According to DFT (r2SCAN), GaP (F-43m) with C replacing 3.12% of the P atoms (7.7×10²⁰ cm⁻³) (periodically repeated neutral dopants, lattice constants fixed at the undoped r2SCAN values) (remark: not checked against measurements) has a mean normal strain (εxx + εyy + εzz)/3 on freeing the cell of -0.497 %, a linear lattice strain per unit dopant concentration of -6.44 Å^3 and a computed lattice-strain component of ΔEg upon doping of -0.025 eV. According to DFT (r2SCAN), P63mc 4H-SiC with 1.56% substitution of C by Tl (7.6×10²⁰ cm⁻³) (periodic neutral dopants, site beside 4 Si (hexagonal), r2SCAN lattice of the undoped material, dopant site symmetry 3m) (remark: not checked against measurements; another form is close in energy, and other methods may prefer it) has a mean normal strain (εxx + εyy + εzz)/3 on freeing the cell of 0.591 %, a lattice strain parallel to c on releasing the cell constraint of 0.701 %, a strain ⊥ c expected on cell optimisation of 0.536 %, a linear lattice strain per unit dopant concentration of 7.82 Å^3 and a computed lattice-strain component of ΔEg upon doping of -0.007 eV. At the r²SCAN+rVV10 level, 2H-MoS2 (P63/mmc) with 6.25% of the S atoms replaced by Sb (2.3×10²¹ cm⁻³) (charge-neutral periodic doped supercell of the layered bulk, at the pristine r2SCAN+rVV10 lattice parameters) (remark: not checked against measurements) shows a mean normal strain (εxx + εyy + εzz)/3 on freeing the cell of 0.862 %, a lattice strain parallel to c on releasing the cell constraint of 1.700 %, a strain ⊥ c expected on cell optimisation of 0.443 %, a linear lattice strain per unit dopant concentration of 3.74 Å^3 and a computed lattice-strain component of ΔEg upon doping of 0.084 eV. At the DFT (r2SCAN) level, anatase TiO2:H (I41/amd) with H_O on 0.781% of O sites, 4.6×10²⁰ cm⁻³ (periodically repeated neutral dopants, lattice constants fixed at the undoped r2SCAN values) (remark: not checked against measurements) shows a mean normal strain (εxx + εyy + εzz)/3 on freeing the cell of -0.008 %, a lattice strain parallel to c on releasing the cell constraint of -0.155 %, a strain ⊥ c expected on cell optimisation of 0.066 %, a linear lattice strain per unit dopant concentration of -0.17 Å^3 and a computed lattice-strain component of ΔEg upon doping of -0.009 eV. According to DFT (r2SCAN), InSb (F-43m) with Si on 1.56% of the Sb sites (2.3×10²⁰ cm⁻³) (periodic array of neutral dopants, at the undoped r2SCAN+rVV10 lattice) (remark: not checked against measurements) has a mean normal strain (εxx + εyy + εzz)/3 on freeing the cell of -0.140 %, a linear lattice strain per unit dopant concentration of -6.19 Å^3 and a computed lattice-strain component of ΔEg upon doping of 0.026 eV. At the DFT (r2SCAN) level, heavily lead-doped GaAs (F-43m, 1.4×10²¹ dopant atoms/cm³ on 6.25% of the gallium sites) (periodically repeated neutral dopants, lattice constants fixed at the undoped r2SCAN values) shows a mean normal strain (εxx + εyy + εzz)/3 on freeing the cell of 0.980 % and a linear lattice strain per unit dopant concentration of 7.14 Å^3. According to DFT (r2SCAN), InSb (F-43m) with Ge replacing 1.56% of the Sb atoms (2.3×10²⁰ cm⁻³) (r2SCAN+rVV10-optimized lattice of the undoped material, ordered uncharged dopants) (remark: not checked against measurements) has a mean normal strain (εxx + εyy + εzz)/3 on freeing the cell of -0.112 %, a linear lattice strain per unit dopant concentration of -4.97 Å^3 and a computed lattice-strain component of ΔEg upon doping of 0.020 eV. According to DFT (r2SCAN), diamond (space group Fd-3m) doped with 1.56 at.% substitutional silicon on carbon sites (2.8×10²¹ atoms/cm³) (periodically repeated neutral dopants, lattice constants fixed at the undoped r2SCAN values) has a mean normal strain (εxx + εyy + εzz)/3 on freeing the cell of 0.842 % and a linear lattice strain per unit dopant concentration of 3.04 Å^3. At the DFT (r2SCAN) level, Ga:CdS in the wurtzite (P6₃mc) structure at [Ga] = 2.8×10²⁰ cm⁻³, i.e. 1.39% of the Cd sites (r2SCAN+rVV10-optimized lattice of the undoped material, ordered uncharged dopants) (remark: not checked against measurements) shows a mean normal strain (εxx + εyy + εzz)/3 on freeing the cell of -0.023 %, a lattice strain parallel to c on releasing the cell constraint of 0.047 %, a strain ⊥ c expected on cell optimisation of -0.058 %, a linear lattice strain per unit dopant concentration of -0.82 Å^3 and a computed lattice-strain component of ΔEg upon doping of 0.000 eV. According to DFT (r2SCAN), heavily oxygen-doped BP (F-43m, 2.7×10²¹ dopant atoms/cm³ on 6.25% of the phosphorus sites) (periodically repeated neutral impurity with 3m point symmetry, at the pure host's r2SCAN lattice constants) (remark: not checked against measurements) has a mean normal strain (εxx + εyy + εzz)/3 on freeing the cell of -0.584 %, a linear lattice strain per unit dopant concentration of -2.18 Å^3 and a computed lattice-strain component of ΔEg upon doping of -0.024 eV. According to DFT (r2SCAN), Cl-doped cubic ZnS (F-43m) with 3.12% of the S sites substituted (8.0×10²⁰ cm⁻³) (periodically repeated neutral dopants, lattice constants fixed at the undoped r2SCAN values) (remark: not checked against measurements; rough, as the carriers share unlike valleys) has a mean normal strain (εxx + εyy + εzz)/3 on freeing the cell of 0.410 %, a linear lattice strain per unit dopant concentration of 5.14 Å^3 and a computed lattice-strain component of ΔEg upon doping of -0.057 eV. According to DFT (r2SCAN), Cl:CdSe in the wurtzite (P6₃mc) structure at [Cl] = 4.9×10²⁰ cm⁻³, i.e. 2.78% of the Se sites (r2SCAN+rVV10-optimized lattice of the undoped material, ordered uncharged dopants) (remark: not checked against measurements) has a mean normal strain (εxx + εyy + εzz)/3 on freeing the cell of 0.181 %, a lattice strain parallel to c on releasing the cell constraint of 0.245 %, a strain ⊥ c expected on cell optimisation of 0.149 %, a linear lattice strain per unit dopant concentration of 3.71 Å^3 and a computed lattice-strain component of ΔEg upon doping of -0.015 eV. According to DFT (r2SCAN), heavily carbon-doped BP (F-43m, 2.7×10²¹ dopant atoms/cm³ on 6.25% of the phosphorus sites) (periodically repeated neutral dopants, lattice constants fixed at the undoped r2SCAN values) (remark: not checked against measurements) has a mean normal strain (εxx + εyy + εzz)/3 on freeing the cell of -0.996 %, a linear lattice strain per unit dopant concentration of -3.72 Å^3 and a computed lattice-strain component of ΔEg upon doping of -0.041 eV. At the DFT (r2SCAN) level, ZnSe (F-43m) with Li replacing 1.56% of the Zn atoms (3.4×10²⁰ cm⁻³) (periodically repeated neutral dopants, lattice constants fixed at the undoped r2SCAN values) (remark: not checked against measurements) shows a mean normal strain (εxx + εyy + εzz)/3 on freeing the cell of -0.015 %, a linear lattice strain per unit dopant concentration of -0.43 Å^3 and a computed lattice-strain component of ΔEg upon doping of 0.002 eV. At the DFT (r2SCAN) level, Zn-site-doped ZnO (P63mc, [V]/([V]+[Zn]) = 2.78%, N_V = 1.2×10²¹ cm⁻³) (periodically repeated neutral dopants, lattice constants fixed at the undoped r2SCAN values) (remark: not checked against measurements) shows a mean normal strain (εxx + εyy + εzz)/3 on freeing the cell of 0.172 %, a lattice strain parallel to c on releasing the cell constraint of 0.166 %, a strain ⊥ c expected on cell optimisation of 0.176 %, a linear lattice strain per unit dopant concentration of 1.47 Å^3 and a computed lattice-strain component of ΔEg upon doping of -0.008 eV. According to DFT (r2SCAN), Mo-doped MgZnO2 (Pmc2₁), 6.25% Mo_Zn, 1.3×10²¹ cm⁻³ (ordered alloy, periodic array of neutral dopants, at the undoped r2SCAN lattice, site symmetry 1) (remark: not checked against measurements; another form is close in energy, and other methods may prefer it) has a mean normal strain (εxx + εyy + εzz)/3 on freeing the cell of 0.296 %, a free-cell lattice strain along a of 0.206 %, a linear strain along b after variable-cell relaxation of 0.729 %, a lattice strain parallel to c on releasing the cell constraint of -0.048 %, a linear lattice strain per unit dopant concentration of 2.23 Å^3 and a computed lattice-strain component of ΔEg upon doping of -0.028 eV.